Computed values

With r²SCAN+rVV10, we obtain for Te5 Ti1 in Cmcm (without spin polarization) a cell volume per atom of 32.0 Å³/atom.
With DFT (r2SCAN), we obtain for Ge2 Mn1 Mo1 Sm1 in P4/nmm (remark: 4f moments left out) a maximum local magnetic moment of 3.58 μB, a saturation magnetization of 0.00 T, a modulus of the electron spin polarization P(EF) of 0.00 % and an energy change from FM to the most stable non-FM ordering of -123 meV per magnetic atom.
Calculations on In2 O5 Si1 in C2/m with DFT (r2SCAN) yield a magnetization M of 0.00 Bohr magnetons per atom.
Calculations on Nb1 S3 V1 in P6_322 with r²SCAN+rVV10 (remark: the magnetic order is undecided) yield a maximum local magnetic moment of 1.76 μB, a saturation magnetization of 0.00 T, a modulus of the electron spin polarization P(EF) of 0.00 % and an energy change from FM to the most stable non-FM ordering of -3 meV per magnetic atom.
With DFT (r2SCAN), we obtain for the B1 Co1(211) surface in Pnma (without spin polarization) a γ_surf of 2.78 J/m2.
With r²SCAN+rVV10, we obtain for the (11-2) surface of Ti2MnNiSi2 in P21/m a work function of 4.41 eV.
Calculations on Co1 Zn1 Zr3 in Cmmm with DFT (r2SCAN) yield a ρ of 7.08 g cm⁻³, a decomposition energy (negative if stable) of 50 meV/atom, an E_coh of 4.86 eV per atom and a density of states at the Fermi energy of 0.96 per eV per atom.
With r²SCAN+rVV10, we obtain for BiSbF in R-3m a ρ of 7.48 g cm⁻³, a decomposition energy (negative if stable) of 295 meV/atom, an E_coh of 2.97 eV per atom and a density of states at the Fermi energy of 0.13 per eV per atom.
With DFT (r2SCAN), we obtain for Ba1 Mn3 S4 in I-42d a ρ of 3.66 g cm⁻³ and an E_coh of 4.35 eV per atom.
With DFT (r2SCAN), we obtain for Al2 Mo1 Ti1 in Pmmm a ρ of 5.35 g cm⁻³, an E_coh of 4.74 eV per atom and a density of states at the Fermi energy of 0.476 per eV per atom.
Calculations on Fe2 Ni3 Si3 in Cmcm with DFT (r2SCAN) yield a ρ of 6.89 g cm⁻³, a decomposition energy (negative if stable) of 27 meV/atom, an E_coh of 5.05 eV per atom and a density of states at the Fermi energy of 0.33 per eV per atom.
With r²SCAN+U, we obtain for In3 Ni1 O6 in P-1 an E_f of -1.66 eV per atom.